r2SCAN+rVV10//rev-vdW-DF2 run on CH2C(CH2)NH2(ads) → CH2C(CH2)NH(ads) + H(ads) on Ni-terminated δ-Ni2Si(100) (axes b < a < c) (remark: the same calculation in rev-vdW-DF2 missed its lab check) finished: intrinsic activation energy of the surface step, from the adsorbed reactant = 1.36 eV
RPBE//rev-vdW-DF2 run on H abstraction from Ru(acac)3* by the Ru(10-11) surface to form Ru(CH3C(O)CHC(CH2)O)(acac)2* and H*, acac: acetylacetonate (remark: close to its periodic image, so may depend on the cell's size; the barrier may be far too high, as the path may not begin at the reactant's lowest pose) finished: intrinsic activation energy of the surface step, from the adsorbed reactant = 0.34 eV